| Formula | Symmetry | System | Theory | Result |
|---|---|---|---|---|
| Ba1 Nb1 O6 Ta1 | #8 | uniaxially strained by +1.5% along [001], zero transverse strain | PBEsol | strain energy 1.393 meV per atom; axial stress under uniaxial loading (tensile positive) 1.866 GPa |
| Al1 C1 Co2 Fe1 | #123 | (100) biaxial strain, ε = +1% | WC | mean density of states in a window of roughly ±0.2 eV centred on EF 0.737 states/eV per atom; spin polarization around the Fermi energy -38.02 %; highest spin moment of any atom 0.691 μ_B |
| Pt2 S3 Se3 Ta1 | #156 | [1-100] axis strained uniaxially by -2.4% | optB86b-vdW | mean density of states in a window of roughly ±0.2 eV centred on EF 0.244 states/eV per atom |
| Mg1 Sb1 Sr1 | #139 | pressure: 8 GPa | r2SCAN | relative volume change -13.54 % |